Simulation summary

Task: estimate the r2SCAN result for GaB4P5 in No. 160 ((0001) in-plane biaxial strain of -0.5%).
Answer: computed bandgap 0.0 eV

Task: estimate the r2SCAN+D3(BJ) result for C6H4ClN3 in No. 2 (at 1.5 gigapascals).
Answer: maximum distance from N to its first-shell neighbors 1.395 Å and relative volume variation -7.807 %

Q: What does r2SCAN give for Ga2ScAlO6 in No. 12?
A: The formation energy is -2.7 eV atom⁻¹.

Task: estimate the r2SCAN result for AgCO3 in No. 167 ((0001) in-plane biaxial strain of +1%).
Answer: volume per atom 11 Å^3/atom

Task: estimate the HSE06 result for TaLi5Zn4 in No. 123.
Answer: formation energy 0.0 eV atom⁻¹

Q: What does MACE-MPA-0 (machine-learned potential) give for Nb2Se5 in No. 51?
A: The lowest ω_opt(Γ) (< 0 if imaginary) is -52.99 1/cm.

Task: estimate the HSE06 result for NiCo2HfO6 in R3.
Answer: computed bandgap 2.7 eV

Q: What does r2SCAN give for CrCu2ZnN in P4/mmm (-4.5% biaxial strain in the (001) plane, other dimensions held)?
A: The computed bandgap is 0.0 eV.

Q: What does PBEsol give for NpNi2Ge2 in P4/mmm (+0.5% uniaxial strain along [001]) (remark: doubtful)?
A: The axial stress under uniaxial loading (tensile positive) is 0.533 GPa.

Task: estimate the PBEsol result for Li3In2 in No. 166 ((0001) in-plane biaxial strain of -1%).
Answer: N(E) within ~0.2 eV of E_F 0.202 states/eV per atom, total energy per atom referenced to zero strain 1.502 meV per atom and average of the two in-plane principal stresses (tension taken as positive) -1.089 GPa

Task: estimate the PBEsol result for B7N5P2 in No. 160.
Answer: volume per atom 7 Å^3/atom

Q: What does r2SCAN+rVV10 give for MgVGaO4 in No. 74?
A: The magnetization M is 0.3 μ_B/atom.